Simulation summary

1. rock-salt ZnS [Fm-3m]: HISS theoretical lowest direct bandgap 3.980 eV; vs lab value: ZnS (zinc blende, F-43m): band gap = 3.68 eV (direct, bulk)
2. PbSn2ZnS4 [Cm, monoclinic]: HSEsol theoretical lowest direct bandgap 1.502 eV, hole effective mass (harmonic mean over directions) 0.430 m_0, arithmetic mean of the Voigt and Reuss shear moduli 18.10 GPa, modulus of elasticity (Hill average) 46.05 GPa, Poisson's ratio ν_H in the Hill approximation 0.272, polycrystalline P-wave velocity 3.257 km/s
3. GaAl2P3 [I-4m2, tetragonal], +2.4% axial strain along [001] at fixed cross-section: r2SCAN theoretical lowest direct bandgap 2.237 eV
4. NaAgHgGeSSe3 [P1, triclinic], (010)-plane biaxial strain: -1%: DSH+SOC theoretical lowest direct bandgap 1.607 eV
5. Sc2InAlN4 [P2/m, monoclinic]: WC theoretical lowest direct bandgap 1.431 eV
6. KRb3Cl4F4 [Amm2, orthorhombic], +1.8% shear deformation between [001] and [100]: M08-HX theoretical lowest direct bandgap 7.848 eV
7. YScO4 [Cm, monoclinic], at 6 GPa: M06-SX theoretical lowest direct bandgap 6.208 eV
8. Al5PAs4 [I-4m2]: r2SCAN theoretical lowest direct bandgap 1.927 eV
9. LiNCO [R-3, rhombohedral]: CAM-B3LYP theoretical lowest direct bandgap 9.502 eV
10. Al5P3As2 [Imm2, orthorhombic], at 4 GPa: HSE06 theoretical lowest direct bandgap 2.086 eV
11. Mg2SiO4 [Fd-3m]: PBE0-1/3 theoretical lowest direct bandgap 8.651 eV; vs lab value: Mg2SiO4 (forsterite, Pnma): optical gap = 7.5 eV (single crystal, onset of absorption, possibly excitonic, band gap may be higher, optical transmission)
12. MgAl2GeO6 [R3], on the lattice of MgAl2SnO6: DD-r2SCANH+SOC theoretical lowest direct bandgap 7.303 eV